Computed values

YBi2RuO8 [Cmmm]; r²SCAN; volume: 13.8 Å³ per atom
Fe6AlGe (iron aluminum germanide) [P4/mmm, tetragonal]; r²SCAN; volume: 12.1 Å³ per atom
Sc3Pd2PtGa3 [P-62m]; r²SCAN; volume: 17.2 Å³ per atom
YIrAl4Si2 [P4/mmm]; r²SCAN; volume: 17.7 Å³ per atom